DFT results

MnRh2In (R-3m) by WC -> net magnetic moment μ 0.00 μ_B/atom
NiAuSn2 (P-3m1, #164) by PET-OMat-S (machine-learned potential) -> formation enthalpy -0.23 eV per atom
Ca2OSe (I-42d, #122) by HSE -> formation enthalpy -2.40 eV per atom
Bi2SeO6 (Ccce) by MACE-MPA-0 (machine-learned potential) -> formation enthalpy -1.20 eV per atom